- Zn5Ga2S8 [I-4m2, tetragonal]: DFT-PBEsol Debye temperature derived from elastic moduli 349.1 K
- LiAg3Ge2O6 [P21]: SevenNet-0 (machine-learned potential) Debye temperature derived from elastic moduli 250.3 K
- K2LiSb [R3m, rhombohedral]: optB88-vdW Debye temperature derived from elastic moduli 188.4 K
- BaPb2O3 [C2/c, monoclinic]: MACE-MPA-0 (machine-learned potential) Debye temperature derived from elastic moduli 164.4 K
- ZrPtZn [Cmcm]: hybrid DFT (HSE06) Debye temperature derived from elastic moduli 271.2 K
- RbTaSICl3 [P1, triclinic]: DFT-PBEsol Debye temperature derived from elastic moduli 116.2 K
- ordered Ti0.5Zr0.5Cu [P4mm, tetragonal]: DFT-PBEsol Debye temperature derived from elastic moduli 382.5 K
- Ca2MgSe3 [P-3m1, trigonal]: vdW-DF3-opt2 Debye temperature derived from elastic moduli 342.4 K